Calculated properties

Task: estimate the PBEsol result for ordered SrHf0.5Zr0.5O3 (Pmm2, #25) (constrained to the Sr2HfTiO6 lattice).
Answer: computed bandgap energy 3.66 eV